Calculated properties

When rhombohedral CuYTe2 (R3m, rhombohedral) is calculated with HSE06+D3(BJ) (remark: without LO-TO splitting), the top zone-centre optical mode is 237 cm⁻¹.
We ran SevenNet-0 (machine-learned potential) on Co3PtN (Pm-3m) (+1% biaxial strain in the (001) plane) and found that its softest optical mode frequency at q = 0 (negative if unstable) is 105.8 cm⁻¹.